First-principles data

r2SCAN+rVV10 predicts that GaGe3Ni4Y2 in P4mm has a modulus of elasticity in shear of 54 GPa and a Young modulus of 142 GPa.
r2SCAN meta-GGA gives CaTi(BO3)2 in R-3 a modulus of elasticity in shear of 66 GPa and a Young modulus of 169 GPa.
r2SCAN meta-GGA predicts that AgBaSr2 in Pnma has a modulus of elasticity in shear of 5 GPa and a Young modulus of 14 GPa.
r2SCAN meta-GGA predicts that Zr4BN3 in R-3m has a modulus of elasticity in shear of 149 GPa and a Young modulus of 367 GPa.
r2SCAN meta-GGA gives Y2Al3 in Fdd2 a modulus of elasticity in shear of 47 GPa and a Young modulus of 116 GPa.
r2SCAN meta-GGA gives Ag2CdSe2SnTe2 in P1 a modulus of elasticity in shear of 13 GPa and a Young modulus of 36 GPa.
r2SCAN+rVV10 predicts that cubic perovskite cesium tin bromide has a modulus of elasticity in shear of 11 GPa and a Young modulus of 28 GPa.
r2SCAN meta-GGA gives Mn2O5Sr2 in Pbam a modulus of elasticity in shear of 84 GPa and a Young modulus of 206 GPa.
r2SCAN meta-GGA predicts that Y2Pd4Zn3 in Cmce has a modulus of elasticity in shear of 30 GPa and a Young modulus of 83 GPa.
r2SCAN meta-GGA predicts that Ga11Ti4Zn in P4mm has a modulus of elasticity in shear of 75 GPa and a Young modulus of 183 GPa.
r2SCAN meta-GGA gives Au6Cu5 in Immm a modulus of elasticity in shear of 21 GPa and a Young modulus of 61 GPa.
r2SCAN meta-GGA predicts that Ba2F20FeZr3 in P1 has a modulus of elasticity in shear of 10 GPa and a Young modulus of 26 GPa.